First-principles data

h-TiAl2 (uniaxial strain ε = -1.2% along [100]) was studied in WC, where its calculated electronic band gap equals 0.0 eV.
Within r2SCAN meta-GGA, Na2TaNbO6 [P4/mmm] is found to have a calculated electronic band gap of 2.1 eV.